{"compound": "SiO2 on the polar faces of 4H-SiC", "system": "C atom (bonded to 3 Si at 1.85 to 1.86 Å and 1 Sb at 2.16 Å; bonded to the added Sb; 1.4 Å into the 4H-SiC from the interface at the Si face (0001) of 4H-SiC) at a Si dangling bond (backed by three C) with Sb in place of the Si (charge 0; 0.3 Å into the 4H-SiC from the interface at the Si face (0001) of 4H-SiC) in a stack", "method": "HSE06", "remark": "one small model of the interface", "q_C (IAO, ground state) [e]": -1.07}